elementary step SiH4* + F* → SiH3* + HF* on Si/Ti-terminated Ti5Si3(0001)
functional: RPBE//rev-vdW-DF2
remark: not checked against measurements; the program warned about an electronic state
reaction energy at infinite separation of the adsorbed species: 2.05 eV

single interstitial Bi atom in a-W4N, relaxed from the largest voids, mean over sites
functional: DFT-r2SCAN
remark: this method missed its lab check; a learned potential made the glass; the glass settled further at some sites; single hops understate the barrier to diffusion
migration barrier of the lowest-energy single hop, relative to its starting site: 2.07 eV
E_sol at the saddle point of the easiest hop, referenced to bulk Bi: 5.41 eV